Computed values

CsRbLi$_{2}$Mo$_{2}$O$_{8}$ (#143) by HSE → alloy formation enthalpy from the P63 parent compounds RbLiMoO$_{4}$ and CsLiMoO$_{4}$ 1.233 meV atom⁻¹